formula, case, theory, remark, initial-state contribution to the Zn 1s binding energy shift from the average over Zn atoms in the defect-free film [eV], "Zn 1s binding energy shift without final-state effects, relative to the same atom in the absence of the defect [eV]"
non-crystalline InGaZnO4, "Zn atom (bonded to 4 O; 3.07 Å from the defect) at an O vacancy holding one H (charge -1; as H on metal; the missing O was bonded to 2 In and 2 Zn; nearest metals Zn at 1.6 Å, Zn at 2.2 Å, In at 2.3 Å, In at 2.6 Å and Zn at 3.1 Å)", r2SCAN, "not checked against measurements; a learned potential made the glass; it may ionize in a larger cell; metals trap two of the electrons, and in HSE06 such forms are almost never as stable as charge +1; includes a lasting rearrangement of the glass; without the cell's charged background, about 0.2 eV higher per unit of positive charge; with the core hole its sign may differ", 0.32, 0.16